ωB97M-V/SMD//B3LYP-D4 gives the first intermediate in the aqueous cleavage of the In-O bond of In(OH)2(H2O)-OGa(OH)2(H2O) (a cluster model of an oxide of In, Ga, Zn or Sn, such as IGZO or ITO) by oxalic acid (3 further explicit waters, etchant at 1 mol/L, a path on which the metal first binds the new group; at this point: with the bond whole and a new group other than water on the metal) a In-O Wiberg bond order (bond to the leaving group) of 0.35.